First-principles data

* Co2Pt2O7 (Fd-3m): r²SCAN+U shear modulus 90.0 GPa, Young's modulus 230 GPa, Poisson ratio 0.28, density 9.00 g/cm³, hydrostatic bulk modulus 172 GPa, universal anisotropy index 0.27
* C11H18N4S3 (P2_1): r²SCAN+rVV10 distance to the next valence band 0.00 eV
* La2Pt4Ga3Al (P-4m2): r2SCAN meta-GGA nearest neighbours (Pt–Ga) 2.52 Å, nearest neighbours (Pt–Al) 2.56 Å, nearest neighbours (La–Pt) 3.29 Å
* VRu4Ga3 (I4/mmm): r2SCAN meta-GGA interband ε2 (3 eV) 25, interband ε2 (5 eV) 9.1